Computed values

crystal	space group	system	functional	mean outward shift of the defect site's first shell of neighbours [Å]	largest shift of a host atom [Å]
Pd3Se	#1	neutral vacancy on the selenium sublattice, 32 atoms/cell	r²SCAN	-0.138	0.547
TlCdSbBr6	#149	neutral vacancy on the bromine sublattice, 27 atoms/cell	r²SCAN	0.074	0.502
Au6In2Sn	#12	neutral indium-on-gold antisite (next to 5 Au, 4 In and 1 Sn), 27 atoms/cell	PBEsol	0.045	0.254
K2NaBP2	#12	neutral vacancy on the potassium sublattice (8-fold site), 36 atoms/cell	r²SCAN	0.018	0.326
Ta7NbN4	#156	neutral vacancy on the niobium sublattice, 48 atoms/cell	r²SCAN	0.012	0.063
Cs4BeP2	#166	neutral vacancy on the cesium sublattice (16-fold site), 28 atoms/cell	r²SCAN	-0.055	0.294
Pb3TeO4I2	C2	neutral I-on-Pb antisite (site 2 of 3), 30-atom cell	r²SCAN	0.296	0.314
MnTi3C2As2	P3m1	neutral Ti vacancy (site 2 of 3), 32-atom cell	r²SCAN	0.113	0.113
Hf4ZrS9Te	P3m1	neutral Hf vacancy (site 1 of 4), 45-atom cell	r2SCAN+D3(BJ)	0.072	0.726
Cs4Cl3Br	I4/mmm	neutral Cs vacancy (next to 2 Br and 4 Cl), 32-atom cell	PBEsol	0.180	0.331
TiRu3O8	#10	neutral vacancy on the oxygen sublattice (site 4 of 4), 48 atoms/cell	r²SCAN	-0.290	0.542
Ca3Ni6Cu2Al	C2/m	neutral Ca vacancy (16-fold site), 36-atom cell	r²SCAN	-0.040	0.455
AuSn3Te4	#160	neutral tellurium-on-gold antisite, 32 atoms/cell	r²SCAN	0.300	0.347
Cs3CoH6	#225	neutral vacancy on the hydrogen sublattice, 30 atoms/cell	r²SCAN	0.113	0.252
Ga5Al3P8	#8	neutral vacancy on the gallium sublattice (site 1 of 5), 32 atoms/cell	r²SCAN	-0.010	0.029
Na3InCl6	#146	neutral indium-on-sodium antisite (site 3 of 3), 30 atoms/cell	HSE06	0.233	0.409
CdHg5Te6	#1	neutral mercury-on-tellurium antisite (site 6 of 6), 24 atoms/cell	r²SCAN	0.030	0.337
Mg2Pt9Ga	P4/mmm	neutral Ga-on-Mg antisite, 24-atom cell	r²SCAN	-0.009	0.048
Cd5Zn5S8Se2	#8	neutral vacancy on the sulfur sublattice (site 4 of 8), 40 atoms/cell	r²SCAN	-0.258	0.785
Y3Zn4Al7	#2	neutral yttrium-on-aluminum antisite (next to 5 Al, 2 Y and 3 Zn), 28 atoms/cell	r²SCAN	0.099	0.534
FeIr3Zn2	#65	neutral zinc-on-iron antisite, 36 atoms/cell	r²SCAN	0.017	0.025
CuSO4	#112	neutral vacancy on the copper sublattice, 24 atoms/cell	PBEsol	0.254	0.843
Ag2CuSiS4	#82	neutral vacancy on the copper sublattice, 32 atoms/cell	r²SCAN	-0.044	0.123
Pd2F5	#2	neutral vacancy on the palladium sublattice (site 2 of 2), 28 atoms/cell	r²SCAN	0.229	0.531